DFT results

[HSEsol] magnesium carbodiimide (MgCN2) [No. 194], (11-20) face, 8.1 Å thick film: computed bandgap energy = 4.3 eV
[OFR2] Mg-Au-Bi compound Mg4Au3Bi [No. 166], point defect Pt_Au (8-fold site), 16.7% Pt-doped: average DOS within approximately ±0.4 eV of the Fermi level = 0.298 states/eV per atom
[r2SCAN] Zr2Ti2CN3(11-20) slab [No. 160], 7.8 Å thick film (remark: doubtful: it includes the strain energy of another functional's geometry): surface energy σ = 3.0 J/m2
[PBEsol+DMFT] Co-Cu-Al compound CoCu3Al [No. 107], (110) face, 3.8 Å thick film: largest lasting magnetic moment of any d shell in the paramagnetic regime = 1.447 μB, largest equal-time local magnetic moment of any d shell = 1.794 μB, quasi-particle mass in units of the bare band mass = 5.427
[PBEsol] niobium platinum oxide Nb5Pt3O [No. 193], point defect Vac_O⁰, vs. pure elements, 36 atoms/cell (remark: doubtful): defect formation enthalpy ΔHf = 4.4 eV
[PBEsol] Ni-Co-Cu-In compound Ni6CoCu2In6 [No. 148]: formation enthalpy = 0.0 eV/atom
[PBEsol] Rb2NiCl5 [I4mm]: Debye temperature from elastic constants = 165.3 K
[MACE-MPA-0 (machine-learned potential)] CsCl-type iron monosilicide, point defect In_Fe, substitution level 1/16: ΔE_sub = 5.9 eV
[optPBE-vdW] Hf-Rh-Cu-Al compound HfRhCuAl [No. 216] (remark: doubtful: it includes the strain energy of another functional's geometry): formation enthalpy = -0.6 eV/atom
[PBEsol] Rh-Co-Zn-Al compound RhCoZnAl [No. 216]: average DOS within approximately ±0.2 eV of the Fermi level = 0.462 states/eV per atom, Fermi velocity averaged over the Fermi surface = 4.749 10⁵ m/s, modulus of rigidity (Hill average) = 97.27 GPa, polycrystalline Young's modulus (Hill) = 250.8 GPa, elastic stiffness c11 = 289.4 GPa, elastic stiffness c12 = 152.4 GPa
[PBEsol] hafnium zirconium sulfide HfZr2S6 [No. 164] (remark: doubtful: the cells may differ in a second way, such as a distortion that only some of them made, so their differences needn't come from the stated change): computed bandgap energy = 0.0 eV
[HLE17] aluminium nitride (AlN) [No. 136], (110) face, 16.8 Å thick film: computed bandgap energy = 3.2 eV; vs observed: bulk AlN (adamantine, P63mc): band gap = 6.2 eV (300 K)